Simulation summary

crystal; space group; method; result
Cu2Ge3Te4; C2/m; r2SCAN+rVV10; "electron effective mass perpendicular to the bc plane 0.099 mₑ; electron m* (∥ b) 0.22 mₑ; me* along c 0.69 mₑ"
La4PtIn12; Im-3m; DFT-r2SCAN; cell volume per atom 26.0 Å3/atom